Computed values

Q: What does r2SCAN meta-GGA give for (111) cleavage through a layer of substitutional La on Cu sites in Cu (space group Fm$\bar{3}$m) (1 La per 4 primitive in-plane unit cells (planar density 4.52 × 10¹⁴ cm⁻²), electrically neutral cell, fracture plane between layers initially 2.06 Å apart) (remark: the guests by themselves already part the crystal)?
A: The cleavage stress σ at an opening of 0.25 Å (unrelaxed) is 4.63 GPa, the cleavage stress σ at an opening of 0.45 Å (unrelaxed) is 6.40 GPa, the cleavage stress σ at an opening of 0.65 Å (unrelaxed) is 7.13 GPa, the cleavage stress σ at an opening of 0.79 Å (unrelaxed) is 7.24 GPa, the cleavage stress σ at an opening of 0.9 Å (unrelaxed) is 7.19 GPa and the cleavage stress σ at an opening of 1.4 Å (unrelaxed) is 6.16 GPa.

Q: What does LAK give for O vacancy (V_O) in an MIM stack of amorphous HfO$_{2}$ with Pt(111) electrodes (5.6 angstrom from the electrode's outer atomic plane at interface no. 1, inside non-crystalline HfO$_{2}$, bonding partners 3 Hf, 9.9×10¹³ per square centimetre) (remark: one site in one model; only metastable here; includes a wider rearrangement of the stack; a lone defect's would differ; run without spin; not checked against measurements)?
A: The ΔE$_{f}$ at the gate-electrode Fermi level, O$_{2}$ molecules as reference is 3.04 eV and the reaction energy for O scavenging from this site by the electrode, interstitial incorporation in its interior (negative = exothermic) is 4.01 eV.

Q: What does DD-PBE0 on HSE06 geometries give for the phosphorus self-interstitial in zinc-blende InP (charge 0, spin 1/2, about Cs symmetry, nucleus: P with 4 In at 2.52 to 2.56 Å, 4.16 Å from the atom with the most spin, mean of 2 alike)?
A: The spin density integrated over the atom's Voronoi cell is 0.011 electrons.

Q: What does PBEsol on r²SCAN+rVV10 geometries give for CaTiO$_{3}$ perovskite containing 1 titanium vacancy and 2 oxygen vacancies per 8 formula units (minimum-energy configuration among those sampled, fully optimized, P1 symmetry, a ≤ b ≤ c in pseudocubic notation) (remark: this method missed its lab check)?
A: The clamped-ion permittivity ε$_{∞}$,a is 5.32, the high-frequency dielectric constant along b is 5.38 and the ε^∞_cc is 5.36.

Q: What does LDA on r²SCAN+rVV10 geometries give for a 180° ferroelectric domain wall lying in the (10$\bar{1}$0) plane of wurtzite CdSe (zigzag inversion domain boundary IDB*) (remark: not checked against measurements)?
A: The domain wall energy density is 110.7 mJ/m² and the domain-wall sideways-motion barrier per unit area (entire wall advancing one step) is 200.3 mJ/m².

Q: What does HSE06 hybrid DFT give for Gd on Hf's site in HfO2 (space group Pca21) (remark: the host's gap may be too narrow; not checked against measurements; 4f levels left out)?
A: The (+/-) thermodynamic transition level above the valence band edge is 0.68 eV and the (+/-) thermodynamic transition level below the conduction band edge is 5.39 eV.

Task: estimate the rev-vdW-DF2//r²SCAN+rVV10 result for the reaction Ru(EtCp)2 → C14H17Ru* + H* (by C-H scission; Ru(EtCp)2 = bis(ethylcyclopentadienyl)ruthenium) at a full inhibitor layer of acetic acid (bound by AcOH → C2H3O2* + ½ H2; 6.8 per nm²) on bare Co(0001) (1.47 nm² cell) (remark: not checked against measurements; an unconfirmed saddle; the inhibitors move aside, over an unknown barrier).
Answer: energy of the transition state with respect to the separated reactants 1.51 eV, E$_{a}$ from the adsorbed state 2.08 eV and inhibitor-induced shift in transition-state energy (inhibited minus uninhibited surface, each at its best site) 1.90 eV

Q: What does RPBE//r²SCAN+rVV10 give for the etch step (*Ge)2(*GeCl)SiCl + HCl(g) → (*Ge)2SiCl2 + *GeHCl (HCl breaking the Si-Ge dimer bond) on (100) surface of Si$_{0.5}$Ge$_{0.5}$ in the 2×1 reconstruction with one Cl at each end of every dimer (at the Si atom initially bonded to one Cl (2.04 Å) and three Ge (2.38, 2.39, 2.46 Å), 2.46 Å bond cleaved, 1.22 nm² surface cell) (remark: r2SCAN+rVV10 missed its lab check on barriers; one random arrangement of the alloy)?
A: The energy barrier from the adsorbed reactants to the transition state is 2.20 eV, the energy of the transition state with respect to the infinitely separated reactants is 2.24 eV, the ΔE‡_rev is 1.44 eV and the largest energy rise from any state to a later one on the reaction profile (overall barrier) is 2.24 eV.

Task: estimate the B2GP-PLYP-D3(BJ)//ωB97X-D3(BJ) result for the gas-phase dissociative ionization e⁻ + GeBrI3 → GeBrI2 + I⁺ + 2 e⁻ (remark: not checked against measurements).
Answer: 0 K thermochemical threshold energy 12.64 eV

Q: What does rev-vdW-DF2 give for cyclo-CCCHCHCH_ads at the Ru(10$\bar{1}$1) surface (remark: this method missed its lab check)?
A: The formation energy referenced to gas-phase CH$_{4}$ and H$_{2}$ is 4.51 eV.

Q: What does r²SCAN ΔSCF on r²SCAN+rVV10 geometries give for a surface O atom (bonded to H and Al, and to Si of the adsorbate; 0.1 Å below the adsorbate-free surface's top heavy atom) beside intact adsorbed SiCl4 on amorphous Al$_{2}$O$_{3}$ with 7.2 OH groups/nm² (adsorbed at an areal density of 0.90/nm²) (remark: its lab check passed, but had no case like this; one small patch, and a learned potential made the glass; the surface is metastable, as it has a lower form; a bond of the surface opens)?
A: The O 1s core-level binding energy (CLBE, from the surface's pre-adsorption vacuum level, aligned to one measured peak) is 538.83 eV, the ΔE$_{B}$(O 1s) relative to the substrate line is 2.80 eV, the O 1s initial-state shift vs. the substrate line is 2.24 eV and the O 1s final-state shift vs. the substrate line is 0.56 eV.

Q: What does CCSD(T)//ωB97X-D3(BJ) give for the gas-phase DEA channel CF$_{3}$COOH + e⁻ → CF$_{3}$⁻ + HOCO (parent molecule: trifluoroacetic acid) (remark: not checked against measurements)?
A: The 0 K thermochemical threshold energy is 2.13 eV.

Task: estimate the B2GP-PLYP-D3(BJ)//ωB97X-D3(BJ) result for the gas-phase dissociative ionization e⁻ + TeH(OEt) → Te(OEt) + H⁺ + 2 e⁻ (remark: not checked against measurements).
Answer: 0 K thermochemical threshold energy 16.11 eV

Task: estimate the r²SCAN+rVV10 result for a C atom (in a molecule with no bond to the surface; bonded to 2 H and 2 C; one of 2 alike) of intact adsorbed BuSH on α-cristobalite SiO$_{2}$(101) surface with 4.9 single silanol groups per nm² (adsorbed at an areal density of 0.61/nm²).
Answer: shortest C-H bond distance 1.09 angstrom, distance from C to its farthest bonded H neighbor 1.10 angstrom, C-C bond distance 1.53 angstrom and height along the surface normal, measured from the adsorbate-free slab's topmost heavy atom 2.3 angstrom

Q: What does DD-PBE0 on HSE06 geometries give for a tin-vacancy complex in Si-I (charge +1, spin 1/2, about C2h symmetry, nucleus: Si with 3 Si at 2.35 to 2.39 Å and 1 Sn at 2.87 Å, with the most spin, mean of 2 alike) (remark: sensitive to the k-mesh; the isotropic part lacks core polarization)?
A: The ²⁹Si isotropic hyperfine coupling constant is -128 MHz and the A$_{dip}$(²⁹Si) (A∥ = A$_{iso}$ + 2A_dip) is -20.2 MHz.

Task: estimate the B3LYP-D4/C-PCM with no outer waters result for [Al(SO$_{4}$)(H$_{2}$O)$_{5}$]+ (solvent: water) (octahedral, singlet, ligand bound by 1 sulfuryl O; ligand, in any protonation state: sulfate).
Answer: highest harmonic frequency 3806 cm⁻¹

Q: What does r2SCAN meta-GGA give for an O atom (of a hydroxyl; neighbours Ga at 1.96 Å (which has 5 O), Ga at 2.12 Å (4 O); H at 0.967 Å; 0.97 Å from the defect) at interstitial H (charge -1; as a hydroxyl; nearest metals Ga at 2.4 Å, Ga at 2.7 Å, Ga at 3.6 Å, Ga at 3.7 Å and Ga at 3.7 Å) in amorphous Ga$_{2}$O$_{3}$ (a-Ga$_{2}$O$_{3}$) (remark: such values missed their lab check; a learned potential made the glass; metals trap two of the electrons, and in HSE06 such forms are almost never as stable as charge +1)?
A: The oxygen-17 quadrupolar coupling C_Q is -7.37 MHz and the EFG asymmetry parameter η is 0.51.

Q: What does LAK on r²SCAN geometries give for an O atom (bonded to 3 Ga; 3.52 Å from the defect) at an O vacancy (charge 0; the missing O was bonded to 1 In, 2 Ga and 1 Zn; nearest metals Ga at 1.6 Å, In at 1.7 Å, Ga at 2.1 Å, Zn at 2.5 Å and Zn at 3.6 Å) in amorphous phase of In-Ga-Zn-O with 1:2:1 cation stoichiometry (remark: such values missed their lab check; a learned potential made the glass)?
A: The oxygen-17 quadrupolar coupling C_Q is 5.29 MHz.

Task: estimate the r²SCAN+rVV10 result for an unsupported (100) nanosheet comprising 7 cationic layers of orthorhombic Pca21-Hf$_{0.5}$Zr$_{0.5}$O$_{2}$ (polar c axis, layer-by-layer Hf/Zr ordering, no adsorbates) (remark: not checked against measurements).
Answer: mean d(M–O_2c) at the P⁻ surface 2.02 angstrom, mean atoms-in-molecules (AIM) charge per O atom bonded to 2 cations at the negative (P−) polar face -1.27 e, mean d(M–O_3c) at the P⁻ surface 2.08 angstrom, mean atoms-in-molecules (AIM) charge per O atom bonded to 3 cations at the negative (P−) polar face -1.31 e, mean d(M–O_4c) at the P⁻ surface 2.23 angstrom and mean atoms-in-molecules (AIM) charge per O atom bonded to 4 cations at the negative (P−) polar face -1.35 e

Q: What does r²SCAN+rVV10 give for the reaction O-H* + Ru(PhEt)(Et-chd) → O-Ru(PhEt)(Et-chd·H)* (Ru(PhEt)(Et-chd) = (1-ethyl-1,4-cyclohexadiene)(ethylbenzene)ruthenium) on Cu$_{2}$O(100) with bridging OH at an areal density of 5.6/nm², standing in for copper's native oxide (1.43 nm² supercell) (remark: not checked against measurements)?
A: The ΔE$_{rxn}$ (separated reactants → adsorbed products) is -0.58 eV.

Q: What does HSE06 hybrid DFT give for a Si dangling bond, Si_3 backbonds, near the SiO$_{2}$/Si$_{0.75}$Ge$_{0.25}$(001) interface with Si$_{0.75}$Ge$_{0.25}$ pseudomorphic to Si (0.8 Å deep in Si$_{0.75}$Ge$_{0.25}$, measured from interface 2) (remark: one site in one model; one charge is only metastable; this method failed its lab check on Si and SiC)?
A: The defect transition level above the valence band of Si$_{0.75}$Ge$_{0.25}$ for charge +1 → 0, without lattice relaxation after the transition is -0.10 eV, the ionic relaxation energy in charge state 0 after a vertical transition from charge state +1 is 0.21 eV and the offset ΔQ of the potential energy minima in the configuration coordinate diagram, +1/0 is 2.1 amu^½ Å.

Q: What does PBEsol on rescaled r²SCAN geometries give for a free-standing (100) slab, 3.14 nm thick, of IrAl (space group Pm$\bar{3}$m) (21 atomic layers, Al-terminated on both sides, T = 300 K, transport along [010]) (remark: not checked against measurements)?
A: The G$_{ball}$/W is 16.2 G₀/nm, the G$_{ballistic}$/A is 0.401 ×10¹⁵ S/m², the per-area ballistic conductance ratio (G/A)/(G/A)_bulk is 1.17, the electrical conductivity normalized to the bulk value for the same constant relaxation time is 0.961 and the majority-spin ballistic conductance fraction G$_{maj}$/(G$_{maj}$ + G$_{min}$) is 54 %.

Task: estimate the CCSD(T)//ωB97X-D3(BJ) result for gaseous WSF4 (name: tetrafluorosulfidotungsten) (remark: not checked against measurements).
Answer: IP_vert 11.90 eV, adiabatic ionization potential 11.22 eV, vertical EA 1.86 eV, AEA 2.35 eV and vertical detachment energy of the anion 2.79 eV

Task: estimate the r²SCAN + spin-orbit coupling result for L11 PtCu (space group R-3m) (r2SCAN structure).
Answer: average Fermi velocity 7.77 ×10⁵ m/s

Q: What does RPBE//rev-vdW-DF2 give for adsorbed CCHCH$_{2}$CCCHCHC on Ir(211) (remark: the same calculation in rev-vdW-DF2 missed its lab check)?
A: The formation energy referenced to gas-phase CH$_{4}$ and H$_{2}$ is 10.21 eV.

Task: estimate the r²SCAN+rVV10 result for anatase TiO2 with 4 Ga for Ti and 4 Sb for Ti in 8 formula units (lowest arrangement found, stress-free, space group P2/c, the ideal anatase cell's axes a ≤ b) (remark: this method missed its lab check).
Answer: soft-mode frequency ω$_{s}$ in the a direction 237 cm⁻¹, soft TO mode frequency for E ∥ b 237 cm⁻¹, soft TO mode frequency for E ∥ c 447 cm⁻¹, relative weight of the soft mode in the phonon part of the permittivity (E ∥ a) 0.23, relative weight of the soft mode in the phonon part of the permittivity (E ∥ b) 0.23 and soft-mode fraction of the ionic dielectric constant along c 0.74

Task: estimate the PBEsol + defect scattering theory result for off-center N on the Pd site in Pd$_{2}$Al$_{3}$ (space group P$\bar{3}$m1) (remark: not checked against measurements).
Answer: average residual resistivity per at.% over crystal directions, dilute limit 26.4 μΩ cm per at.%

Q: What does r²SCAN with semicore states give for an O atom (bonded to 2 Ga and 1 Zn at 1.79 to 2.10 Å) in amorphous phase of In-Ga-Zn-O with 1:1:4 cation stoichiometry (quenched sample no. 2, free of defects) (remark: such values missed their lab check; a learned potential made the glass)?
A: The oxygen-17 quadrupolar coupling C_Q is 4.65 MHz.

Task: estimate the r²SCAN+rVV10 result for the etch step *AlCl + *Cl → AlCl2(g) (the Al is an adatom, and takes Cl from the terrace) on Al(111) with 0.9 Cl/nm² on the terrace (1.10 nm² surface cell) (remark: not checked against measurements; the open-shell product is less sure).
Answer: net reaction energy after product desorption 1.88 eV and product desorption energy 2.23 eV

Q: What does r2SCAN meta-GGA give for a Zn atom (bonded to 4 O; 2.36 Å from the defect) at interstitial H (charge -1; as a hydroxyl; nearest metals Zn at 2.4 Å, Ga at 2.4 Å, Zn at 2.7 Å, In at 3.1 Å and In at 3.3 Å) in amorphous InGaZnO$_{4}$ (a-InGaZnO$_{4}$) (remark: not checked against measurements; a learned potential made the glass; metals trap two of the electrons, and in HSE06 such forms are almost never as stable as charge +1; includes a lasting rearrangement of the glass; without the cell's charged background, about 0.2 eV higher per unit of positive charge; with the core hole its sign may differ)?
A: The Zn 1s BE shift (initial state only) vs. mean Zn BE of the defect-free film is 0.02 eV and the initial-state Zn 1s core-level shift (CLS) from the same atom's binding energy in the pristine structure is 0.01 eV.

Task: estimate the ωB97M-V/C-PCM//B3LYP-D4 result for the oxidation of the Si–Si bond in the silicon cluster model SiH$_{2}$(OH)–SiH$_{3}$ by aqueous peracetic acid (with 3 extra water molecules treated explicitly, 1 mol L⁻¹ etchant, oxidation via a multistep mechanism) (remark: this method missed its lab check).
Answer: Δ‡G at 25 °C (greatest increase from the reactants or any preceding local minimum) 91.7 kJ mol⁻¹ and log10 k (Eyring, per bond, k in s⁻¹, 25 °C, 1 M etchant) -3.3

Q: What does r2SCAN meta-GGA give for an O atom (bonded to 1 In and 2 Ga; 3.46 Å from the defect) at interstitial H (charge -1; as H on metal; nearest metals Ga at 1.7 Å, Ga at 2.2 Å, In at 2.3 Å, In at 2.9 Å and Ga at 3.1 Å) in amorphous ternary oxide containing indium and gallium in a mole ratio of 1 to 1 (remark: such values missed their lab check; a learned potential made the glass; usually not the lowest form at this charge; includes a lasting rearrangement of the glass)?
A: The oxygen-17 quadrupolar coupling C_Q is 3.11 MHz and the EFG asymmetry parameter η is 0.66.